Computed values

RuSb2O6 (P4_2/mnm) by r2SCAN meta-GGA -> mean combined spin moment of each Ru atom and the polarization it induces 0.20 Bohr magnetons
RbCr3Se3 (P6_3/m) by r2SCAN meta-GGA -> mean combined spin moment of each Cr atom and the polarization it induces 3.5 Bohr magnetons
TaCoRh2 (P4/mmm) by r2SCAN meta-GGA -> mean combined spin moment of each Co atom and the polarization it induces 1.59 Bohr magnetons
Sr2CoPdO5 (Cmc2_1) by r2SCAN meta-GGA -> mean combined spin moment of each Co atom and the polarization it induces 2.85 Bohr magnetons
CaY2RhO6 (P2_1/c) by r2SCAN meta-GGA -> mean combined spin moment of each Rh atom and the polarization it induces 1 Bohr magnetons
AgNb2F12 (P-1) by r2SCAN+rVV10 -> mean combined spin moment of each Ag atom and the polarization it induces 1 Bohr magnetons
YV6Sn4 (R-3m) by r2SCAN meta-GGA (remark: With all its spins parallel, the crystal lies 53 meV per spin above this order in r2SCAN, which is far more than in the model. So its spins don't follow the model, and none of these values can be relied on) -> mean combined spin moment of each V atom and the polarization it induces 1.8 Bohr magnetons
C16H12MnN8 (C2/c) by r2SCAN+rVV10 -> mean combined spin moment of each Mn atom and the polarization it induces 5 Bohr magnetons
SrFe2F6 (C2/m) by r2SCAN+U -> mean combined spin moment of each Fe atom and the polarization it induces 4 Bohr magnetons
Cs2KMnCl6 (I4/mmm) by r2SCAN+U+rVV10 -> mean combined spin moment of each Mn atom and the polarization it induces 4 Bohr magnetons
CaCoF6 (R-3) by r2SCAN+U -> mean combined spin moment of each Co atom and the polarization it induces 1 Bohr magnetons
K2EuBe2F8 (R-3m) by r2SCAN+U -> mean combined spin moment of each Eu atom and the polarization it induces 7 Bohr magnetons